Computed values

r2SCAN meta-GGA gives CdMg2S2Se (R3m) a bulk modulus B of 57 GPa.
r2SCAN meta-GGA gives antimony(III) sulfide (Sb₂S₃) (Fddd) a calculated E_gap of 0.34 eV. In experiments on Sb2S3 (stibnite, Pnma), the band gap is 1.72 eV.